Calculated properties

According to a search for surface states (r2SCAN), monoclinic AsCaMg₂P (P2/c) has a calculated part of the energy gap E_g taken up by surface states of 0.00 eV, a calculated energy by which filled surface states extend into the bandgap of 0.00 eV and a calculated extent of unoccupied surface states into the band gap of 0.00 eV.
At the a search for surface states (r2SCAN) level, IrS2 (Pnma) (remark: may differ on a face or cut of like energy) shows a calculated part of the energy gap E_g taken up by surface states of 0.61 eV.
At the a search for surface states (r2SCAN) level, monoclinic Al₄Ge₃O₁₂ (C2/m) shows a calculated part of the energy gap E_g taken up by surface states of 0.99 eV, a calculated energy by which filled surface states extend into the bandgap of 0.64 eV and a calculated extent of unoccupied surface states into the band gap of 0.36 eV.
According to a search for surface states (r2SCAN+rVV10), cubic Cl₂O₃Si₂ (I2₁3) (remark: may differ on a face or cut of like energy; a learned potential puts a cut that couldn't be used 0.12 J/m² lower) has a calculated part of the energy gap E_g taken up by surface states of 1.44 eV, a calculated energy by which filled surface states extend into the bandgap of 1.44 eV and a calculated extent of unoccupied surface states into the band gap of 0.00 eV.